Within r²SCAN+rVV10, PdFrTe (C2/m, monoclinic) is found to have a ΔHf of -0.77 eV per atom. Within r²SCAN+rVV10, LiTlPuSe3 (Cmcm) is found to have a ΔHf of -1.26 eV per atom. Ag₃Mg₉Ca (C2/m, monoclinic) was studied in r²SCAN, where its ΔHf equals -0.13 eV per atom. Sn5Sb4Se (I4/mmm) was studied in r²SCAN+rVV10, where its ΔHf equals -0.08 eV per atom. V3Al (Fm-3m) was studied in r²SCAN, where its ΔHf equals -0.28 eV per atom. NpCsI₆ (R3̄m, rhombohedral) was studied in r²SCAN+rVV10, where its ΔHf equals -1.10 eV per atom. Within r²SCAN, ZnAuLaAs₂ (P3m1, trigonal) is found to have a ΔHf of -0.81 eV per atom. Within r²SCAN, Ga₅Cu₃Ca₂ (Ibam, orthorhombic) is found to have a ΔHf of -0.39 eV per atom. Within r²SCAN, Mo2Fe3Ge (R-3m) is found to have a ΔHf of -0.04 eV per atom. TiSc₃Ag₃Se₈ (R3̄m, rhombohedral) was studied in r²SCAN, where its ΔHf equals -1.24 eV per atom. Within r²SCAN+rVV10, SnMnBa₂Te₅ (Cmc2₁, orthorhombic) is found to have a ΔHf of -1.10 eV per atom. Within r²SCAN, Rh₁₄NiMn (P4/mmm, tetragonal) is found to have a ΔHf of -0.04 eV per atom. AmU₂O₆ (P2, monoclinic) was studied in r²SCAN+U, where its ΔHf equals -3.59 eV per atom. Within r²SCAN, Cu₃PdCa₂Sb₄ (P4̄m2, tetragonal) is found to have a ΔHf of -0.50 eV per atom. RhRu₂Y₃ (Cmmm, orthorhombic) was studied in r²SCAN, where its ΔHf equals -0.50 eV per atom. In₃CuMg₁₂ (P4/mmm, tetragonal) was studied in r²SCAN, where its ΔHf equals -0.07 eV per atom. Ni₂MnMg (P4/mmm, tetragonal) was studied in r²SCAN, where its ΔHf equals -0.20 eV per atom. Within r²SCAN, ZrCuNaSe₂S (C2/m, monoclinic) is found to have a ΔHf of -1.30 eV per atom. CrYTlCl₆ (C2, monoclinic) was studied in r²SCAN+U+rVV10, where its ΔHf equals -1.85 eV per atom. AcPr₂K₃Se₆ (C2/m, monoclinic) was studied in r²SCAN+rVV10, where its ΔHf equals -2.05 eV per atom. SnScCa (Pnma, orthorhombic) was studied in r²SCAN, where its ΔHf equals -0.67 eV per atom. Within r²SCAN+rVV10, ScLa₃Sr₃Te₈ (R3̄m, rhombohedral) is found to have a ΔHf of -1.82 eV per atom. Within r²SCAN+rVV10, MnTb₇I₁₂ (R3̄, rhombohedral) is found to have a ΔHf of -1.35 eV per atom. Rh₄Nd₄Ge₃ (C2/c, monoclinic) was studied in r²SCAN, where its ΔHf equals -0.95 eV per atom. RhAgBr₄ (C2/m, monoclinic) was studied in r²SCAN+rVV10, where its ΔHf equals -0.48 eV per atom. Within r²SCAN, Ga₆Mg₅ (P6₃/mcm, hexagonal) is found to have a ΔHf of -0.10 eV per atom. Within r²SCAN+rVV10, CdCa₂AsP (Cmc2₁, orthorhombic) is found to have a ΔHf of -1.11 eV per atom. Within r²SCAN, Au₅AgPd₄ (P4/mmm, tetragonal) is found to have a ΔHf of -0.09 eV per atom. V₃PuCs₂F₁₂ (C2/m, monoclinic) was studied in r²SCAN+U, where its ΔHf equals -3.35 eV per atom. K2CdZrO4 (P2/m) was studied in r²SCAN, where its ΔHf equals -2.32 eV per atom. Within r²SCAN, Tl₃Rh₂Ca₂ (C2/m, monoclinic) is found to have a ΔHf of -0.38 eV per atom. FeSbS (Pbca, orthorhombic) was studied in r²SCAN, where its ΔHf equals -0.24 eV per atom.